Computed values

Calculations on SrIn2Te2Cl2 (space group No. 156) with r²SCAN+rVV10 yield a V/N of 33.7 Å^3/atom. Calculations on Gd2Ag2Zn (space group P4/mbm) with r²SCAN yield a V/N of 23.4 Å^3/atom. With r²SCAN, we obtain for ZrBe2Si2 (space group No. 164) a V/N of 14.8 Å^3/atom. With r²SCAN, we obtain for ZrCo3BeB (space group P6/mmm) a V/N of 10.8 Å^3/atom. Calculations on thallium(III) oxyfluoride (TlOF) (space group No. 70) with r²SCAN yield a V/N of 13.5 Å^3/atom. With r²SCAN+U, we obtain for AlVMo2O6 (space group No. 148) a V/N of 10.6 Å^3/atom. Calculations on Cs2NaAgBr6 (space group No. 87) with r²SCAN+rVV10 yield a V/N of 33.3 Å^3/atom. With r²SCAN, we obtain for Mg2CoNi3 (space group P63/mmc) a V/N of 12.9 Å^3/atom. With r²SCAN, we obtain for TlBCl4 (space group No. 114) a V/N of 27.7 Å^3/atom. With r²SCAN+U, we obtain for BaNiOsO6 (space group No. 149) a V/N of 14.8 Å^3/atom. Calculations on PbBiTe2Br (space group R3m) with r²SCAN+rVV10 yield a V/N of 35.0 Å^3/atom. With r²SCAN+rVV10, we obtain for Pb2O(SeO4) (space group C2/m) a V/N of 16.1 Å^3/atom.